DFT results

interstitial O near the interface of SiO2 on Si0.5Ge0.5(001) strained to Si, 1.7 Å into Si0.5Ge0.5 from interface 1, Si coordination 2 (charge 0) and 3 (charge -2)
functional: HSE06
remark: one site in one model; its depth differs with its charge; this method missed its lab check
isotropic hyperfine coupling constant A_iso of the 73Ge nucleus with the most spin density, charge state -1: -137.0 MHz

Ge on Si's site near the interface of HfO2/SiO2 on Si(001), 1.2 Å into the amorphous SiO2 from interface 2, the first interface of SiO2 with HfO2, at a site bonded to 4 O
functional: HSE06
remark: one site in one model; this method missed its lab check
isotropic hyperfine coupling constant A_iso of the 73Ge nucleus with the most spin density, charge state -1: -479.0 MHz